Within HISS, a Ge2O≡Si• center near the interface of HfO₂/SiO₂ with Si₀.₇₅Ge₀.₂₅(001) coherently strained to Si (0.4 Å into the Si0.75Ge0.25 from interface 4, the lower (001) face of Si0.75Ge0.25 against SiO2, total charge +1, reaction: Si-H + H on an anion → bare Si + H2) (remark: one path at one site in one model; the same calculation in HSE06 missed its lab check) is found to have an E_saddle w.r.t. isolated dangling bond (q = 0) + H₂(g) + hole at the Si₀.₇₅Ge₀.₂₅ VB edge of 0.46 eV and a relative energy of the final state (zero = isolated neutral dangling bond + H₂ gas + hole at E_V of Si₀.₇₅Ge₀.₂₅) of -0.23 eV.

a Si dangling-bond centre with three Si neighbours near the interface of SiO₂ and Si₀.₇₅Ge₀.₂₅(001) strained to Si (0.8 Å into the Si0.75Ge0.25 from interface 2, total charge +1, reaction: Si-H + H in a bond of the channel → bare Si + H2) was studied in r2SCAN meta-GGA (remark: one path at one site in one model; the same calculation in HSE06 missed its lab check), where its E_saddle w.r.t. isolated dangling bond (q = 0) + H₂(g) + hole at the Si₀.₇₅Ge₀.₂₅ VB edge equals 0.96 eV and its relative energy of the final state (zero = isolated neutral dangling bond + H₂ gas + hole at E_V of Si₀.₇₅Ge₀.₂₅) equals 0.61 eV.